When orthorhombic LaCrO3 is calculated with r2SCAN+U, the maximum altermagnetic splitting ΔE_max is 0.11 eV, the mean altermagnetic spin-splitting energy ⟨ΔE⟩ is 0.017 eV and the energy gain of the most stable altermagnetic configuration over the lowest non-altermagnetic one is 9.0 meV per magnetic atom.

We ran r2SCAN+rVV10 on Fe2VS4 (Pc) and found that its maximum altermagnetic splitting ΔE_max is 0.26 eV, its mean altermagnetic spin-splitting energy ⟨ΔE⟩ is 0.039 eV and its energy gain of the most stable altermagnetic configuration over the lowest non-altermagnetic one is 14.3 meV per magnetic atom.